Computed values

crystal; space group; system; theory; result; experimental value
bridgmanite (MgSiO3); -; (100) face, slab thickness = 4.9 Å; DFT (PBEsol); CBM depth below vacuum 2.66 eV; -
Nb3Te4; P63/m; (0001) surface, 3.7 Å film; DFT (PBE); "⟨dNN⟩ 2.735 Å; slab thickness between the outermost nuclei 5.147 Å; minimum interatomic distance 2.731 Å"; -
monoclinic ordered GaTeCl0.5I0.5; P2/m; -; PBE+D3(BJ); harmonic mean of the directional hole effective masses 0.690 m0; -
wurtzite AlP; P63mc; (10-10) surface, 13.4 Å film; AM05; calculated band gap 1.68 eV; bulk AlP (zincblende, F-43m): band gap 2.43 eV (300 K, indirect)